- PtLi8 (No. 139): PET-OMat-S (machine-learned potential) polycrystalline shear modulus in the Voigt-Reuss-Hill approximation 9.63 GPa, modulus of elasticity (Hill average) 25.03 GPa, elastic stiffness constant C11 36.04 GPa, elastic stiffness constant C12 10.99 GPa, elastic stiffness constant C13 14.79 GPa, elastic stiffness constant C33 34.55 GPa
- Ba2CoAgN (No. 123): PET-OMat-S (machine-learned potential) bulk elastic modulus 56 GPa
- ZrCoGa5 (No. 123): PBEsol volume per atom 16 A^3/atom
- Ta2W3Ge (No. 65): r²SCAN formation energy 0.1 eV per atom
- Pb7Bi3O2 (No. 139): HSE03 volume per atom 28 A^3/atom
- Y2Ir6Al3B (No. 187): MACE-MPA-0 (machine-learned potential) formation energy -0.7 eV per atom
- TiCu5 (No. 216): HISS volume per atom 13 A^3/atom
- Rb2TiH5 (No. 123): SevenNet-l3i5 (machine-learned potential) lowest Γ-point phonon frequency excluding acoustic modes (imaginary reported as negative) -362.5 cm^-1
- YSc2GaN4 (No. 1), 50% unlike-species pairs, P1 ordering: HSE06 crystallographic density Dx 5.350 g/cm³, mean distance to the closest neighbouring atom 2.159 Å, a-axis lattice constant 5.530 Å, lattice parameter b 6.396 Å, c 6.482 Å
- Ni3In (No. 221), shear strain of +4.5% between the [001] and [110] directions: r2SCAN+SOC magnetization M 0.2 μ_B/atom
- Hf2MgSi2 (No. 71): PBEsol electronic DOS in a window of about ±0.2 eV centered on the Fermi energy 0.297 states/eV per atom
- GeSiC (P-3m1), -1.2% biaxial strain in the (0001) plane: GFN1-xTB (tight binding) volume per atom 16 A^3/atom